Simulation summary

[r2SCAN meta-GGA] Al3SiCP2N (Pm): average volume per atom = 14.6 Å³ per atom
[PET-MAD-S 1.6 (machine-learned potential)] Ta4ZrC4 (#87): average volume per atom = 12.6 Å³ per atom
[PBEsol+U] CaNiCl6 (#148): average volume per atom = 21.4 Å³ per atom
[vdW-DF3-opt1] CuSbTe2 (Cmmm): average volume per atom = 24.9 Å³ per atom